First-principles data

crystal  case  method  remark  result
the reaction MoO(C2H5)Cl2* → MoOCl2* + C2H5* on Mo(110)  -  harmonic transition-state theory on rev-vdW-DF2  this method missed its lab check on barriers; the saddle is mainly another motion than the bond's breaking; further bonds break past the saddle  log10 of the forward rate constant in s⁻¹ at 200 °C 9.1; log10 of the forward rate constant in s⁻¹ at 300 °C 9.7; log10 of the forward rate constant in s⁻¹ at 400 °C 10.0; log10 of the reverse rate constant in s⁻¹ at 300 °C, per site at unit coverages 7.4
the reaction CH3CH2I* → CH2CH2I* + H* on Ru(0001) precovered with 1.9 (EtCp) per nm²  1.59 nm² cell  harmonic transition-state theory on optB88-vdW//rev-vdW-DF2  the same calculation in rev-vdW-DF2 missed its lab check on clean surfaces' barriers; the saddle is mainly another motion than the bond's breaking; may be too fast, as any rise to the separated fragments isn't counted; a reactant or product has no intact minimum; further bonds break past the saddle  log10 of the forward rate constant in s⁻¹ at 200 °C 12.8; log10 of the forward rate constant in s⁻¹ at 300 °C 12.9; log10 of the forward rate constant in s⁻¹ at 400 °C 12.9
reaction Rh(cod)(Cp)* + O* → Rh(cyclo[CCHCHCHCH])(cod)* + OH* on Rh(111) precovered with 5.1 O per nm²  1.57 nm² cell, cod: 1,5-cyclooctadiene  harmonic transition-state theory on rev-vdW-DF2  this method missed its lab check on clean surfaces' barriers; the barrier may be too high, as the path starts above the reactants' lowest state; a lower path, on which other bonds change too, may exist; may be too fast, as any rise to the separated fragments isn't counted  base-10 logarithm of the per-site forward rate constant in s⁻¹ at 200 °C and unit coverages 0.0; base-10 logarithm of the per-site forward rate constant in s⁻¹ at 300 °C and unit coverages 2.2; base-10 logarithm of the per-site forward rate constant in s⁻¹ at 400 °C and unit coverages 3.8
Ir(CH2CHCHCH2)_ads → Ir_ads + CH2CHCHCH2_ads on iridium (111)  -  harmonic transition-state theory on optB88-vdW//rev-vdW-DF2  the same calculation in rev-vdW-DF2 missed its lab check on barriers  log10 of the forward rate constant in s⁻¹ at 200 °C 0.0; log10 of the forward rate constant in s⁻¹ at 300 °C 2.0; log10 of the forward rate constant in s⁻¹ at 400 °C 3.3; log10 of the reverse rate constant in s⁻¹ at 300 °C, per site at unit coverages 7.2